Simulation summary

NiCs2O2 [I4/mmm]
functional: r2SCAN+rVV10
rigidity modulus: 11 GPa
Young's modulus: 29 GPa

Sc12BaS14 [P4/mmm]
functional: r2SCAN meta-GGA
rigidity modulus: 53 GPa
Young's modulus: 132 GPa

Ga3Rh8Y3 [Pm-3m]
functional: r2SCAN meta-GGA
rigidity modulus: 48.8 GPa
Young's modulus: 130 GPa

Zr4CN3 [R-3m]
functional: r2SCAN meta-GGA
rigidity modulus: 167 GPa
Young's modulus: 410 GPa

Nb2Tl4S11 [C2]
functional: r2SCAN meta-GGA
rigidity modulus: 6 GPa
Young's modulus: 15 GPa

Pt2NiFe3 [C2/m]
functional: r2SCAN meta-GGA
rigidity modulus: 80 GPa
Young's modulus: 212 GPa

Ni20As17Te8 [P-3m1]
functional: r2SCAN meta-GGA
rigidity modulus: 26 GPa
Young's modulus: 70 GPa

GeWO4 [P2_1/c]
functional: r2SCAN meta-GGA
rigidity modulus: 46 GPa
Young's modulus: 113 GPa